Calculated properties

hexagonal perovskite Ba5Nb4O15, Nb-site Ca (3-fold site), 1 in 4 by DFT (PBEsol) -> M_tot per cell 3 Bohr magnetons, maximum spin magnetic moment on a single atom 0.586 Bohr magnetons
VCrRu10 (P1, #1) by MACE-MPA-0 (machine-learned potential) -> bulk modulus B_0 310 GPa
Zr6Ru2Li3Zn (I4mm) by PET-OMAD-S (machine-learned potential) -> bulk modulus B_0 91 GPa
BaPdTe (I41md), (110) surface, 11.4 Å film by hybrid DFT (HSE06) -> theoretical smallest valence-to-conduction band gap at the same k-point 1.067 eV
YScCS(11-20) (R3m, #160), 3.6 Å film by r2SCAN+D3(BJ)-ATM -> ionization potential 3.62 eV
Ca2HgBr6 (C2/m), sheet, 1 layer by HSE06+D3(BJ) -> effective mass of electrons 0.76 m₀
Mg3MoO6 (R3, #146), Mg-site Au (site 2 of 3), 4.76% Au by PBEsol+U -> M_tot per cell 0.999 Bohr magnetons, maximum spin magnetic moment on a single atom 0.416 Bohr magnetons
In3Al2P2As3 (Imm2, #44) by hybrid DFT (HSE06) -> theoretical VBM–CBM gap 1.46 eV
Sc6SbSe5 (C2/m, #12), Se-site S (site 1 of 3), 1 in 20 by DFT-LDA -> electronic DOS in a window of about ±0.4 eV centered on the Fermi energy 0.559 states/eV per atom
AgCu8 (R-3), (10-11) surface, 11.3 Å film by SG4 -> theoretical VBM–CBM gap 0.00 eV
HfVS2Se2 (Pm) by DFT-LDA -> net magnetic moment μ 0.17 μB per atom
Bi2Sb2S3Se3, P substituting for Sb (6-fold site) in a sheet, 1 in 12 by DFT-LDA (remark: doubtful: it includes the strain energy of another functional's geometry) -> energy of substitution 0.36 eV
Hf4Ti3C2N5 (R3m), P substituting for N (site 2 of 5), 20% P by DFT (r2SCAN) -> length of lattice vector a 3.207 Å, cell parameter along the c axis 55.58 Å, mean distance between the dopant and its 6 nearest neighbours 2.598 Å, atomic volume change ΔΩ/Ω_0 7.312 %
CdHg2S3 (C2, #5), neutral S vacancy defect (3-fold site), 24-atom cell, from the pure elements by DFT-LDA (remark: doubtful: it includes the strain energy of another functional's geometry) -> formation energy E_f 1.73 eV
CaPtAl4 (P21/m), Pb substituting for Al (4-fold site), 1 in 16 by DFT (r2SCAN) -> electronic DOS in a window of about ±0.4 eV centered on the Fermi energy 0.287 states/eV per atom
Sr5Se4Te (I4/m, #87), Se-site As, 1 in 16 by DFT (PBEsol) -> M_tot per cell 1 Bohr magnetons, maximum spin magnetic moment on a single atom 0.472 Bohr magnetons